m-HfO$_2$, $\mathrm{Rh_{Hf}}$ defect, defect charge -2, electron spin 1/2, point symmetry ~C1; DD-PBE0 on HSE06 geometries; net unpaired spin on all hafnium atoms combined 0.01 electrons; net unpaired spin on all oxygen atoms combined 0.18 electrons; net unpaired spin on all rhodium atoms combined 0.81 electrons